DFT results

- amorphous indium gallium zinc oxide with an atomic ratio of In:Ga:Zn = 2:1:1, In atom (bonded to 4 O and 1 H; to 6 O without the defect; 1.85 Å from the defect) at an O vacancy holding one H (charge -1; as H on metal; the missing O was bonded to 3 In and 1 Zn; nearest metals Zn at 1.7 Å, In at 1.9 Å, In at 2.0 Å, In at 2.4 Å and Ga at 3.7 Å): HSE06 on r2SCAN geometries (remark: such values missed their lab check, which had only other elements; a learned potential made the glass; it may ionize in a larger cell; metals trap two of the electrons, and in HSE06 such forms are almost never as stable as charge +1) ¹¹⁵In quadrupolar coupling constant C_Q -108 MHz
- amorphous In-Ga oxide (In:Ga = 2:1), In atom (bonded to 4 O and 1 H; to 6 O without the defect; 1.95 Å from the defect) at an O vacancy holding two H (charge 0; as two H on metals; the missing O was bonded to 2 In and 1 Ga; nearest metals Ga at 1.9 Å, In at 2.0 Å, In at 2.1 Å, In at 3.4 Å and In at 3.8 Å): r²SCAN (remark: such values missed their lab check, which had only other elements; a learned potential made the glass; the structure isn't a minimum in HSE06; includes a lasting rearrangement of the glass) ¹¹⁵In quadrupolar coupling constant C_Q -273 MHz, electric field gradient asymmetry parameter 0.25
- amorphous indium gallium oxide with an atomic In:Ga ratio of 1:1, In atom (neighbours O at 2.07, 2.08, 2.09 and 2.31 Å; H at 1.83 Å; nearest metal In at 3.28 Å; 1.83 Å from the defect) at an O vacancy holding one H (charge -1; as H on metal; the missing O was bonded to 3 In and 1 Ga; nearest metals Ga at 1.7 Å, In at 2.0 Å, In at 2.4 Å, In at 2.7 Å and In at 2.9 Å): LAK on r2SCAN geometries (remark: such values missed their lab check, which had only other elements; a learned potential made the glass; the structure isn't a minimum in HSE06; it may ionize in a larger cell; metals trap two of the electrons, and in HSE06 such forms are almost never as stable as charge +1) ¹¹⁵In quadrupolar coupling constant C_Q -193 MHz, electric field gradient asymmetry parameter 0.84
- amorphous In-Zn oxide (In:Zn = 5:1), In atom (bonded to 5 O; 2.64 Å from the defect) at interstitial H (charge +1; as a hydroxyl; nearest metals Zn at 2.4 Å, In at 2.6 Å, Zn at 2.7 Å, In at 2.7 Å and In at 2.8 Å): r²SCAN (remark: such values missed their lab check, which had only other elements; a learned potential made the glass) ¹¹⁵In quadrupolar coupling constant C_Q -210 MHz, electric field gradient asymmetry parameter 0.60
- amorphous In-Ga oxide (In:Ga = 1:2), In atom (bonded to 5 O at 2.10 to 2.17 Å), defect-free, quenched sample 5: r²SCAN (remark: such values missed their lab check, which had only other elements; a learned potential made the glass) ¹¹⁵In quadrupolar coupling constant C_Q 185 MHz, electric field gradient asymmetry parameter 0.62
- amorphous indium gallium zinc oxide with an atomic ratio of In:Ga:Zn = 2:3:1, In atom (bonded to 5 O and 1 H; to 6 O without the defect; 2.06 Å from the defect) at interstitial H (charge -1; as H on metal; nearest metals In at 1.8 Å, In at 2.1 Å, Ga at 2.7 Å, Ga at 2.8 Å and In at 3.2 Å): LAK on r2SCAN geometries (remark: such values missed their lab check, which had only other elements; a learned potential made the glass; the structure isn't a minimum in HSE06; usually not the lowest form at this charge; includes a lasting rearrangement of the glass) ¹¹⁵In quadrupolar coupling constant C_Q 188 MHz
- amorphous indium gallium zinc oxide with an atomic ratio of In:Ga:Zn = 3:2:1, In atom (bonded to 6 O; 3.21 Å from the defect) at an O vacancy holding two H (charge 0; as two H on metals; the missing O was bonded to 2 In and 1 Ga; nearest metals Ga at 2.0 Å, In at 2.0 Å, In at 2.2 Å, Ga at 3.2 Å and Ga at 3.4 Å): HSE06 on r2SCAN geometries (remark: such values missed their lab check, which had only other elements; a learned potential made the glass) ¹¹⁵In quadrupolar coupling constant C_Q -245 MHz
- amorphous indium zinc oxide with an atomic In:Zn ratio of 2:1, In atom (bonded to 5 O at 2.05 to 2.18 Å), defect-free, melt-quenched sample 4: HSE06 on r2SCAN geometries (remark: such values missed their lab check, which had only other elements; a learned potential made the glass) ¹¹⁵In quadrupolar coupling constant C_Q -144 MHz
- amorphous In-Zn oxide (In:Zn = 1:2), In atom (bonded to 5 O; 2.51 Å from the defect) at interstitial H (charge -1; as a hydroxyl; nearest metals Zn at 2.4 Å, Zn at 2.4 Å, Zn at 2.4 Å, Zn at 2.4 Å and In at 2.5 Å): r²SCAN (remark: such values missed their lab check, which had only other elements; a learned potential made the glass; it may ionize in a larger cell; metals trap two of the electrons, and in HSE06 such forms are almost never as stable as charge +1) ¹¹⁵In quadrupolar coupling constant C_Q 310 MHz, electric field gradient asymmetry parameter 0.46
- amorphous indium gallium zinc oxide with an atomic ratio of In:Ga:Zn = 10:1:1, In atom (bonded to 6 O; to 5 O without the defect; 2.71 Å from the defect) at interstitial H (charge -1; as a hydroxyl; nearest metals In at 2.5 Å, In at 2.6 Å, In at 2.7 Å, In at 2.7 Å and In at 3.0 Å): LAK on r2SCAN geometries (remark: such values missed their lab check, which had only other elements; a learned potential made the glass; it may ionize in a larger cell; metals trap two of the electrons, and in HSE06 such forms are almost never as stable as charge +1; includes a lasting rearrangement of the glass) ¹¹⁵In quadrupolar coupling constant C_Q 170 MHz
- amorphous indium zinc oxide with an atomic In:Zn ratio of 1:3, In atom (bonded to 6 O; to 5 O without the defect; 3.31 Å from the defect) at an O vacancy with one H 3.7 Å away (charge -1; as H on metal; the missing O was bonded to 4 Zn; the metals nearest to the vacant site are Zn at 1.3 Å, Zn at 1.7 Å, Zn at 1.7 Å, Zn at 2.8 Å and In at 3.3 Å): HSE06 on r2SCAN geometries (remark: such values missed their lab check, which had only other elements; a learned potential made the glass; it may ionize in a larger cell; metals trap two of the electrons, and in HSE06 such forms are almost never as stable as charge +1; includes a lasting rearrangement of the glass) ¹¹⁵In quadrupolar coupling constant C_Q 146 MHz
- amorphous In-Zn oxide (In:Zn = 1:1), In atom (bonded to 5 O; 3.33 Å from the defect) at an O vacancy holding two H (charge 0; as two H on metals; the missing O was bonded to 3 In; nearest metals In at 1.9 Å, In at 2.3 Å, In at 2.4 Å, Zn at 3.2 Å and Zn at 3.3 Å): LAK on r2SCAN geometries (remark: such values missed their lab check, which had only other elements; a learned potential made the glass; includes a lasting rearrangement of the glass) ¹¹⁵In quadrupolar coupling constant C_Q 155 MHz
- amorphous indium gallium zinc oxide with an atomic ratio of In:Ga:Zn = 2:1:3, In atom (neighbours O at 2.18, 2.20, 2.21, 2.23 and 2.33 Å; H at 1.89 Å; nearest metal Zn at 2.99 Å; 1.89 Å from the defect) at an O vacancy holding one H (charge +1; as H on metal; the missing O was bonded to 3 In; nearest metals In at 2.1 Å, In at 2.2 Å, In at 2.6 Å, Ga at 2.7 Å and Ga at 3.2 Å): HSE06 on r2SCAN geometries (remark: such values missed their lab check, which had only other elements; a learned potential made the glass) ¹¹⁵In quadrupolar coupling constant C_Q 161 MHz, electric field gradient asymmetry parameter 0.59
- amorphous indium gallium zinc oxide with an atomic ratio of In:Ga:Zn = 4:1:1, In atom (bonded to 6 O; 3.40 Å from the defect) at interstitial H (charge -1; as a hydroxyl; nearest metals Zn at 2.3 Å, In at 2.6 Å, In at 2.6 Å, Zn at 2.9 Å and In at 3.0 Å): r²SCAN (remark: such values missed their lab check, which had only other elements; a learned potential made the glass; it may ionize in a larger cell; metals trap two of the electrons, and in HSE06 such forms are almost never as stable as charge +1) ¹¹⁵In quadrupolar coupling constant C_Q -187 MHz, electric field gradient asymmetry parameter 0.52
- amorphous In-Ga oxide (In:Ga = 3:1), In atom (bonded to 5 O at 2.02 to 2.27 Å), defect-free, quenched sample 5: HSE06 on r2SCAN geometries (remark: such values missed their lab check, which had only other elements; a learned potential made the glass) ¹¹⁵In quadrupolar coupling constant C_Q -156 MHz
- amorphous indium gallium zinc oxide with an atomic ratio of In:Ga:Zn = 3:1:1, In atom (bonded to 5 O at 2.03 to 2.35 Å), defect-free, melt-quenched sample 8: HSE06 on r2SCAN geometries (remark: such values missed their lab check, which had only other elements; a learned potential made the glass) ¹¹⁵In quadrupolar coupling constant C_Q 309 MHz
- non-crystalline In2O3, In atom (bonded to 6 O; 3.48 Å from the defect) at an O vacancy (charge +2; the missing O was bonded to 4 In; nearest metals In at 2.5 Å, In at 2.5 Å, In at 2.5 Å, In at 2.7 Å and In at 3.5 Å): LAK on r2SCAN geometries (remark: such values missed their lab check, which had only other elements; a learned potential made the glass) ¹¹⁵In quadrupolar coupling constant C_Q -112 MHz
- amorphous indium gallium zinc oxide with an atomic ratio of In:Ga:Zn = 1:2:1, In atom (bonded to 6 O; to 5 O without the defect; 2.74 Å from the defect) at an O vacancy with two H 2.2 and 4.7 Å away (charge +2; as one H on metal and a hydroxyl; the missing O was bonded to 2 In, 1 Ga and 1 Zn; the metals nearest to the vacant site are Zn at 2.0 Å, Ga at 2.1 Å, In at 2.5 Å, In at 2.9 Å and Ga at 3.2 Å): LAK on r2SCAN geometries (remark: such values missed their lab check, which had only other elements; a learned potential made the glass) ¹¹⁵In quadrupolar coupling constant C_Q -234 MHz
- a-InGaZnO4 cooled at a rate of 3 × 10¹² K/s, In atom (bonded to 6 O; 3.79 Å from the defect) at an O vacancy holding one H (charge -1; as H on metal; the missing O was bonded to 3 Ga; nearest metals Ga at 1.7 Å, Ga at 2.0 Å, Ga at 2.2 Å, Ga at 3.0 Å and Zn at 3.3 Å): HSE06 on r2SCAN geometries (remark: such values missed their lab check, which had only other elements; a learned potential made the glass; metals trap two of the electrons, and in HSE06 such forms are almost never as stable as charge +1) ¹¹⁵In quadrupolar coupling constant C_Q 219 MHz
- amorphous indium gallium zinc oxide with an atomic ratio of In:Ga:Zn = 5:1:6, In atom (bonded to 6 O; 3.48 Å from the defect) at interstitial H (charge -1; as H on metal; nearest metals Zn at 1.7 Å, Zn at 1.8 Å, Zn at 2.9 Å, Zn at 2.9 Å and In at 3.1 Å): LAK on r2SCAN geometries (remark: such values missed their lab check, which had only other elements; a learned potential made the glass; usually not the lowest form at this charge) ¹¹⁵In quadrupolar coupling constant C_Q 139 MHz